First-principles data

cobalt aluminide (110)/corundum-type alumina (11−20) by r2SCAN+rVV10 → spacing 1.71 Å
Zn impurity on a mixed (Ga,In) site at the interface between TiN(001) and In₀.₅Ga₀.₅As(001), areal density 1.44 × 10¹⁴ cm⁻² by r2SCAN (remark: an idealized interface; this method failed its lab check on Si and Ge) → energy relative to the main interface site (in place of In, in the second atomic layer of In0.5Ga0.5As) 0.13 eV
pentatungsten trisilicide contact to silicon (111), with segregated Te by r2SCAN with HSE06 band edges (remark: this method failed its lab check) → electron barrier 0.40 eV, hole barrier 0.71 eV
Zn₀.₂₅Cd₀.₂₅Mg₀.₅Te/cadmium telluride interface, strained to CdTe (001) by HSE06 + spin-orbit coupling → electron barrier from the first layer into the second -0.548 eV, hole barrier from the first layer into the second -0.256 eV, theoretical first layer's gap 2.071 eV, theoretical second layer's gap 1.266 eV
orthorhombic yttrium fluoride (101)/cubic calcium fluoride (111) heterojunction by r2SCAN+rVV10 with HSE06 band edges → valence offset (film less substrate) -0.73 eV, conduction offset (film less substrate) 0.10 eV
rock-salt terbium arsenide (100) on a hexagonal YCu₅ (10-10) substrate by r2SCAN+rVV10 → work of separation 1.67 J/m², shortest distance across 2.72 Å, contact potential 0.57 eV
ScRh3 on 3C-SiC(001) by r2SCAN with HSE06 band edges (remark: this method failed its lab check) → electron barrier 0.40 eV, hole barrier 1.82 eV
SiO₂(amorphous)/HfO₂(largely crystalline) with a layer of 75% Ta–25% Ba mixed oxide by r2SCAN (remark: a learned potential made the glass) → threshold shift -0.510 V, added thickness 3.260 Å, energy per cation from its crystalline oxide -0.461 eV
hexagonal tungsten mononitride (0001) on a X₁-La₂SiO₅ (100) substrate by r2SCAN+rVV10 → shortest distance across 1.93 Å, interface dipole 3.38 eV
chlorine interstitial at the interface between SiO₂ and the Si₀.₅Ge₀.₅(001) substrate, areal density 1.62 × 10¹⁴ cm⁻² by HSE06 (remark: a nearly equal site gives another shift; an idealized interface; this method failed its lab check) → segregation energy (from the interior of Si0.5Ge0.5) -2.21 eV, potential step from the dopant (rise of SiO2's bands against Si0.5Ge0.5's) 0.18 eV
hexagonal SrP (10-10) on an orthorhombic ScAlN₂ (010) [wurtzite (10-10)] substrate by r2SCAN+rVV10 → work of separation 1.69 J/m², shortest distance across 2.55 Å, interface dipole 0.21 eV
iridium (110) contact to 1L-PbI₂ by r2SCAN+rVV10 with HSE06 band edges (remark: the sheet didn't stay whole; this method failed a lab check: a barrier's change between two contacts, against spectra) → hole barrier 2.164 eV
tetragonal AlGaAs₂ (100) [zincblende (110)]/tetragonal copper indium diselenide (110) heterojunction by r2SCAN+rVV10 with dielectric-dependent hybrid r2SCAN band edges (remark: not checked against measurements) → valence offset (film less substrate) -0.04 eV, conduction offset (film less substrate) 1.04 eV
perovskite lanthanum rhodate (110) on a monoclinic yttrium tantalate (001) substrate by r2SCAN+rVV10 → work of separation 1.41 J/m², shortest distance across 2.03 Å, interface dipole -1.48 eV
indium (101)/disilicon dinitride oxide (110) by r2SCAN+rVV10 (remark: this method failed its lab check) → work of separation 1.10 J/m², work of adhesion (at most twice the metal's surface energy) 1.03 J/m², contact angle 0 degrees
β′-TaRu (101) on a L12 ThRh₃ (100) substrate by r2SCAN+rVV10 → work of separation 5.07 J/m², shortest distance across 2.42 Å, contact potential -0.27 eV
B substituting for Si at the TiN(111)/Si(111) interface, areal density 1.95 × 10¹⁴ cm⁻² by HSE06 (remark: a lone dopant may differ; an idealized interface; the same calculation in r2SCAN failed its lab check) → shift of the electron barrier (doped less clean) 0.26 eV
I-42d CuInTe2(001) on F-43m InAs(100), fit 2 by HSE06 (remark: not checked against measurements) → valence offset (film less substrate) 0.63 eV, conduction offset (film less substrate) 1.17 eV
CsCl-type thorium monotelluride (110) on a tetragonal Ga₂AsP (100) [zincblende (110)] substrate by r2SCAN+rVV10 → shortest distance across 2.92 Å, interface dipole -1.94 eV
platinum contact to gallium nitride (0001) by r2SCAN with HSE06 band edges (remark: this method failed its lab check) → electron barrier 1.76 eV, hole barrier 1.39 eV; vs observed: Pt on GaN: Schottky barrier for electrons = 1.1 eV ((0001) face, chemically cleaned, air-exposed surface, I-V), Schottky barrier for holes = 1.4 eV (chemically cleaned, air-exposed surface, SXPS)
hexagonal zirconium (0001) contact to monoclinic yttrium disilicate (110) by r2SCAN+rVV10 with HSE06 band edges (remark: this method failed a lab check: a barrier's change between two metals on one substrate) → electron barrier 1.32 eV, hole barrier 5.30 eV
amorphous Hf0.8Mg0.2O1.31N0.33 on GaN by dielectric-dependent PBE0 (remark: a learned potential made the glass) → theoretical insulator gap 4.822 eV
crystalline Nb₃Cd in contact with hafnium oxide, with 2 O/nm² at the interface by r2SCAN (remark: a learned potential made the glass) → work function of the parted electrode 4.029 eV, unrelaxed work of separation 2.557 J/m²
Pd(111) on WO3(010) (monoclinic tungsten trioxide structure) by r2SCAN+rVV10 → spacing 1.74 Å
orthorhombic AlGaN₂ (100) on a tetragonal molybdenum dioxide (101) substrate by r2SCAN+rVV10 (remark: an idealized interface; this method failed its lab check) → inverse interface capacitance with relaxed ions -0.6 m²/F, added equivalent oxide thickness with relaxed ions -0.2 Å
AlSb/CdS0.625Te0.375 on GaSb(110) by HSE06 + spin-orbit coupling → hole barrier from the first layer into the second 0.961 eV, theoretical first layer's gap 1.433 eV, theoretical second layer's gap 1.285 eV
Rh(001) on Pd-ended PdCoO2(0001) (delafossite structure) by r2SCAN+rVV10 → work of separation 4.72 J/m², work of adhesion (at most twice the metal's surface energy) 4.72 J/m², contact angle 58 degrees, spacing 2.13 Å
lead (100) contact to 1L-MoSi₂N₄ by r2SCAN+rVV10 with HSE06 band edges (remark: this method failed a lab check: a barrier's change between two contacts, against spectra) → electron barrier 0.177 eV, hole barrier 2.20 eV
palladium (111)/tetragonal zirconia-type zirconia (101) by r2SCAN+rVV10 with HSE06 band edges → electron barrier 2.50 eV
Zr₂Cu contact to gallium antimonide (001) by r2SCAN with HSE06 band edges (remark: this method failed its lab check) → electron barrier 0.31 eV, hole barrier 0.23 eV
cubic FeNi₃ (110) contact to rock-salt nickel oxide (100) by r2SCAN+rVV10 with HSE06 band edges (remark: this method failed a lab check: a barrier's change between two metals on one substrate) → electron barrier 2.35 eV, hole barrier 2.27 eV
gallium nitride/Al₀.₅Sc₀.₅O₁.₂₉N₀.₁₄ interface by r2SCAN with hybrid band edges (remark: a learned potential made the glass; this method failed a lab check: barrier for electrons) → electron barrier 1.951 eV